Computed values

We ran HSE06 at r²SCAN's lattice on a C-for-O substitution in alpha-Al2O3 (space group R-3c, No. 167) (charge -1, C2 symmetry) and found that its ⟨d(C–Al)⟩ over 2 Al neighbors of the defect C is 1.881 angstrom.